Computed values

clean W(110), Br atom (in Br4Hf; bonded to Hf, and to 3 W of the surface; one of 2 alike) of reacted HfBr4 (split into Br2Hf (on W) and 2 × Br (on W)), adsorbed at an areal density of 0.88/nm² | r²SCAN ΔSCF on r²SCAN+rVV10 geometries (remark: not checked against measurements; other products may be lower) | Br 3d5/2 XPS chemical shift referenced to Br bonded to Hf in the free HfBr4 molecule after addition of the adsorbate-free surface's work function: -1.29 eV | initial-state part of BE(Br 3d5/2) + Φ(adsorbate-free surface) − BE(3d5/2 of Hf-bonded Br in HfBr4 gas): 1.52 eV | final-state contribution to the Br 3d5/2 core-level shift relative to Br bonded to Hf in gas-phase HfBr4, with the work function of the adsorbate-free surface added: -2.81 eV
bare Cu(111), Br atom (bonded to Ti, and to 2 Cu of the surface; one of 2 alike) of intact adsorbed TiBr4, coverage 1.14 per nm² | PBEsol ΔSCF on r²SCAN+rVV10 geometries (remark: not checked against measurements) | Br 3d5/2 XPS chemical shift referenced to Br bonded to Ti in the free TiBr4 molecule after addition of the adsorbate-free surface's work function: -2.05 eV